Simulation summary

Task: estimate the GGA-PBEsol result for Ni-Si divacancy in Ni2Si (space group Pnma) (remark: the same calculation in r2SCAN missed its lab check on diffusion in compounds).
Answer: effective E_f of the defect in stoichiometric material at 300 °C 1.97 eV

Q: What does r²SCAN give for SrAg (space group Pnma) (r2SCAN structure, axes b < c < a)?
A: The a-axis ρ₀λ figure of merit in the constant-mean-free-path approximation is 20.4 ×10⁻¹⁶ Ω m², the ρ₀λ product along b (constant mean free path approximation) is 17.7 ×10⁻¹⁶ Ω m², the product of bulk resistivity and electron mean free path for current along c, with constant mean free path is 31.7 ×10⁻¹⁶ Ω m² and the resistivity times electron mean free path (same λ for all states, from the directional mean of the conductivity) is 21.9 ×10⁻¹⁶ Ω m².